We ran DFT (PBEsol) on Ti3MoWAl (I4/mmm) and found that its calculated bandgap energy is 0.00 eV. We ran HSE12s on LuPdCuSn (F4̄3m, No. 216) (at the lattice parameters of ScPdCuSn) and found that its calculated bandgap energy is 0.00 eV. We ran DFT (PBEsol) on Rb₂Na₂ZrS₃Se (P1, No. 1) and found that its calculated bandgap energy is 2.86 eV. We ran DFT (PBEsol) on LaZnSi (I4̄m2, No. 119) and found that its calculated bandgap energy is 0.00 eV.